| Crystal | System | Method | Remark | Initial-state Ga 1s binding energy relative to the average for gallium in the defect-free film [eV] | Initial-state gallium 1s core-electron binding energy minus that of the same atom without the defect [eV] |
|---|---|---|---|---|---|
| a-GaZnO (Ga:Zn = 5:1) | Ga atom (bonded to 4 O; 3.12 Å from the defect) at interstitial H (charge -1; as H on metal; nearest metals Ga at 1.5 Å, Ga at 1.8 Å, Ga at 3.0 Å, Ga at 3.1 Å and Ga at 3.2 Å) | r2SCAN | not checked against measurements; a learned potential made the glass; usually not the lowest form at this charge; without the cell's charged background, about 0.2 eV higher per unit of positive charge; with the core hole its sign may differ | -0.09 | -0.07 |
| melt-quenched amorphous InGaZnO$_4$ (quench rate 270 K/ps) | Ga atom (bonded to 4 O; 3.99 Å from the defect) at an O vacancy (charge 0; the missing O was bonded to 2 In and 2 Zn; nearest metals Zn at 1.7 Å, In at 1.9 Å, In at 2.1 Å, Zn at 2.6 Å and Zn at 3.2 Å) | r2SCAN | not checked against measurements; a learned potential made the glass; with the core hole its sign may differ | -0.07 | 0.06 |
| a-InGaO (In:Ga = 3:1) | Ga atom (bonded to 4 O; 2.97 Å from the defect) at interstitial H (charge -1; as a hydroxyl; nearest metals In at 2.6 Å, In at 2.8 Å, In at 2.8 Å, In at 2.9 Å and Ga at 3.0 Å) | r2SCAN | not checked against measurements; a learned potential made the glass; the structure isn't a minimum in HSE06; it may ionize in a larger cell; metals trap two of the electrons, and in HSE06 such forms are almost never as stable as charge +1; includes a lasting rearrangement of the glass; without the cell's charged background, about 0.2 eV higher per unit of positive charge; with the core hole its sign may differ | -0.18 | 0.01 |
| amorphous mixed oxide of indium, gallium and zinc in the atomic proportions 1:3:2 | Ga atom (neighbours O at 1.83, 1.93, 1.95 and 2.01 Å; H at 1.81 Å; nearest metal Zn at 2.89 Å; 1.81 Å from the defect) at an O vacancy holding two H (charge +2; as one H on metal and a hydroxyl; the missing O was bonded to 2 In and 1 Ga; nearest metals Ga at 1.9 Å, In at 2.1 Å, In at 2.2 Å, Ga at 3.2 Å and Ga at 3.2 Å) | r2SCAN | not checked against measurements; a learned potential made the glass; without the cell's charged background, about 0.2 eV higher per unit of positive charge; with the core hole its sign may differ | 1.02 | 0.81 |
| amorphous mixed oxide of indium, gallium and zinc in the atomic proportions 2:1:2 | Ga atom (neighbours O at 1.89, 1.90, 1.93 and 1.96 Å; H at 1.74 Å; nearest metal Zn at 2.78 Å; 1.74 Å from the defect) at interstitial H (charge -1; as H on metal; nearest metals Ga at 1.7 Å, Ga at 1.8 Å, In at 2.7 Å, Zn at 3.0 Å and Ga at 3.3 Å) | r2SCAN | not checked against measurements; a learned potential made the glass; usually not the lowest form at this charge; without the cell's charged background, about 0.2 eV higher per unit of positive charge; with the core hole its sign may differ | 0.12 | -0.15 |
| amorphous mixed oxide of indium, gallium and zinc in the atomic proportions 4:1:1 | Ga atom (bonded to 4 O; 3.44 Å from the defect) at an O vacancy holding two H (charge 0; as two H on metals; the missing O was bonded to 3 In and 1 Ga; nearest metals In at 2.2 Å, In at 2.2 Å, In at 2.2 Å, Ga at 2.3 Å and In at 3.1 Å) | r2SCAN | not checked against measurements; a learned potential made the glass; with the core hole its sign may differ | -0.02 | 0.09 |
| amorphous In-Ga-Zn oxide (In:Ga:Zn = 1:1:4) | Ga atom (bonded to 4 O; 3.47 Å from the defect) at an O vacancy (charge 0; the missing O was bonded to 2 Ga and 1 Zn; nearest metals Ga at 1.4 Å, Ga at 1.6 Å, Zn at 1.7 Å, Ga at 3.1 Å and Ga at 3.5 Å) | r2SCAN | not checked against measurements; a learned potential made the glass; with the core hole its sign may differ | 0.30 | -0.03 |
| a-GaZnO (Ga:Zn = 1:2) | Ga atom (bonded to 4 O; 3.66 Å from the defect) at interstitial H (charge -1; as H on metal; nearest metals Zn at 1.7 Å, Zn at 1.7 Å, Zn at 2.6 Å, Ga at 2.6 Å and Zn at 3.4 Å) | r2SCAN | not checked against measurements; a learned potential made the glass; usually not the lowest form at this charge; without the cell's charged background, about 0.2 eV higher per unit of positive charge; with the core hole its sign may differ | -0.25 | 0.01 |